DFT results

am-InGaZnO₄, Zn atom (bonded to 4 O; 3.40 Å from the defect) at an O vacancy holding one H (charge -1; as H on metal; the missing O was bonded to 2 In, 1 Ga and 1 Zn; nearest metals In at 2.1 Å, Ga at 2.1 Å, Zn at 2.2 Å, In at 2.3 Å and Zn at 3.3 Å) | r2SCAN meta-GGA (remark: not checked against measurements; a learned potential made the glass; it may ionize in a larger cell; metals trap two of the electrons, and in HSE06 such forms are almost never as stable as charge +1; without the cell's charged background, about 0.2 eV higher per unit of positive charge; with the core hole its sign may differ) | initial-state Zn 1s binding energy relative to the average for zinc in the defect-free film: 0.47 eV | Zn 1s BE shift (initial state only, same atom, defective minus pristine): -0.08 eV
a-In–Ga–Zn–O with cation ratio In:Ga:Zn = 1:3:6, Zn atom (bonded to 3 O and 1 H; to 4 O without the defect; 2.15 Å from the defect) at an O vacancy holding two H (charge +2; as one H on metal and a hydroxyl; the missing O was bonded to 1 In, 1 Ga and 2 Zn; nearest metals Ga at 1.9 Å, Zn at 2.0 Å, Zn at 2.2 Å, In at 3.1 Å and Ga at 3.5 Å) | r2SCAN meta-GGA (remark: not checked against measurements; a learned potential made the glass; without the cell's charged background, about 0.2 eV higher per unit of positive charge; with the core hole its sign may differ) | initial-state Zn 1s binding energy relative to the average for zinc in the defect-free film: 0.73 eV | Zn 1s BE shift (initial state only, same atom, defective minus pristine): 1.10 eV
In-Zn-O in the amorphous phase (In:Zn at. ratio 1:3), Zn atom (bonded to 4 O; 3.13 Å from the defect) at an O vacancy (charge 0; the missing O was bonded to 2 In and 2 Zn; nearest metals In at 1.7 Å, Zn at 2.3 Å, In at 2.5 Å, Zn at 2.6 Å and Zn at 3.1 Å) | r2SCAN meta-GGA (remark: not checked against measurements; a learned potential made the glass; it may ionize in a larger cell; includes a lasting rearrangement of the glass; with the core hole its sign may differ) | initial-state Zn 1s binding energy relative to the average for zinc in the defect-free film: -0.46 eV | Zn 1s BE shift (initial state only, same atom, defective minus pristine): -0.43 eV
a-In–Ga–Zn–O with cation ratio In:Ga:Zn = 1:1:2, Zn atom (bonded to 4 O; 3.82 Å from the defect) at an O vacancy holding one H (charge +1; as H on metal; the missing O was bonded to 1 In and 3 Zn; nearest metals Zn at 1.8 Å, In at 2.1 Å, Zn at 2.3 Å, Zn at 2.5 Å and Zn at 3.6 Å) | r2SCAN meta-GGA (remark: not checked against measurements; a learned potential made the glass; without the cell's charged background, about 0.2 eV higher per unit of positive charge; with the core hole its sign may differ) | initial-state Zn 1s binding energy relative to the average for zinc in the defect-free film: 0.06 eV | Zn 1s BE shift (initial state only, same atom, defective minus pristine): 0.12 eV